Calculated properties

Compound, Symmetry, Theory, Result
CaB6, Pm-3m, r2SCAN, Ca 3d partial density of states at the Fermi level per eV per Ca atom 0.025; B 2p partial density of states at the Fermi level per eV per B atom 0.013
Fe(BC4N4)2·2H2O, I-42d, r²SCAN+rVV10, μ0M 0.14 T
Cs2PuB2O7, C2/c, r²SCAN+U, closest B–O contact distance 1.35 Å; closest Pu–O contact distance 1.80 Å; closest Cs–O contact distance 3.00 Å
NaLiTlBr3, P2_1/m, r²SCAN+rVV10, electric field gradient Vzz at Na -0.128 ×10²¹ V/m²; asymmetry parameter η of the Na EFG tensor 0.93; abs(CQ) for Na 0.321 MHz; highest-frequency Na NQR line 0.182 MHz; electric field gradient Vzz at Li 0.036 ×10²¹ V/m²; asymmetry parameter η of the Li EFG tensor 0.25